Computed values

compound; space group; system; method; result
CaLa2Zn; P4/mmm; neutral Ca vacancy, 32-atom cell; r²SCAN+D3(BJ); density of states within about 0.4 eV of the Fermi level 1.081 states/eV per atom
triclinic Ag₂SeTe₂; P-1; phosphorus replacing tellurium, substituted fraction x = 1/14; PBEsol; density of states within about 0.4 eV of the Fermi level 0.487 states/eV per atom
trigonal Hf₃Ni₄Si₂; P31m; neutral vacancy on the hafnium sublattice, supercell of 27 atoms; GAM; density of states within about 0.4 eV of the Fermi level 0.753 states/eV per atom
monoclinic AsPd₂Se; P2₁/c; neutral vacancy on the arsenic sublattice, supercell of 32 atoms; r²SCAN; density of states within about 0.4 eV of the Fermi level 0.450 states/eV per atom
trigonal Mo₃Se₂Te₆Ti; P3m1; -; MGGAC; density of states within about 0.4 eV of the Fermi level 0.218 states/eV per atom
Nb2Si2BiSb; P4mm; -; r²SCAN; "density of states within about 0.4 eV of the Fermi level 0.241 states/eV per atom; energy of mixing from NbSiSb and NbSiBi in the P4/nmm structure 8.285 meV/atom"
ScPtGa; P-62m; -; optB86b-vdW; density of states within about 0.4 eV of the Fermi level 0.585 states/eV per atom
Sc4RhAg3; P4/mmm; -; r²SCAN; density of states within about 0.4 eV of the Fermi level 0.760 states/eV per atom
tetragonal Ca₂Ir₃RuSi₄; P-4m2; -; LDA; density of states within about 0.4 eV of the Fermi level 0.462 states/eV per atom
D022 NbAl3; I4/mmm; Ru substituting for Nb, 1 in 9; PBEsol; density of states within about 0.4 eV of the Fermi level 0.227 states/eV per atom
Y4BSeS2; Cmmm; -; HSE06; "density of states within about 0.4 eV of the Fermi level 0.219 states/eV per atom; shear modulus (Hill average) 62.92 GPa; Young's modulus (Hill average) 152.3 GPa; highest zone-centre vibration of the computed cell 460.3 cm⁻¹; energy of mixing from Y4BSe3 and Y4BS3 in the Cmmm structure -22.13 meV/atom; Poisson's ratio (Hill average) 0.210"
Ba2Nb5O9; P4/mmm; Na substituting for Nb (5-fold site), 1 in 10; rev-vdW-DF2; density of states within about 0.4 eV of the Fermi level 0.162 states/eV per atom
tetragonal dizirconium silicide; I4/mcm; cadmium replacing silicon, doped with 12.5% cadmium; r²SCAN; density of states within about 0.4 eV of the Fermi level 0.645 states/eV per atom
orthorhombic Ag₅CuMg₂; Pbam; neutral silver-on-magnesium antisite defect, supercell of 32 atoms; SCAN+rVV10; density of states within about 0.4 eV of the Fermi level 0.273 states/eV per atom
Sc8Se3S4; C2/m; N substituting for S (site 3 of 3), 1 in 8; HSEsol; density of states within about 0.4 eV of the Fermi level 0.341 states/eV per atom
monoclinic ordered PtS₀.₂₅SeTe₀.₇₅; Cm; neutral vacancy on the selenium sublattice (site 4 of 4), supercell of 24 atoms; rev-vdW-DF2; density of states within about 0.4 eV of the Fermi level 0.320 states/eV per atom